compound & space group & case & functional & lowest zone-center optical phonon frequency (negative if imaginary) [1/cm] \\
\hline
AlB2-type ScZn2 & - & -2% biaxial strain in the (0001) plane & DFT (LDA) & 126.1 \\
Ag2HgGeTe4 & I-42m & - & DFT (r2SCAN) & 21.02 \\